Computed values

| Compound | System | Theory | Remark | Fermi contact hyperfine constant of ⁷⁵As [MHz] | ⁷⁵As anisotropic HFCC (A∥ − A_iso)/2 [MHz] |
|---|---|---|---|---|---|
| GaAs | As(Ga)-v(Ga) complex, charge -2, spin 1/2, about Cs symmetry, nucleus: As with 3 Ga at 2.46 Å and 1 As at 2.58 Å, with the most spin | PBEsol on HSE06 geometries | the isotropic part lacks core polarization; in a test radical the isotropic part was over 25% off the all-electron value | 208 | 44.8 |